Formula; Space group; Theory; Remark; Energy of mixing from CoSi2 and PtSi2 in the Fm-3m structure [meV/atom]
CoPtSi4; P4/mmm, tetragonal; r²SCAN; doubtful: the cell and its end members may not have kept one structure; -17.82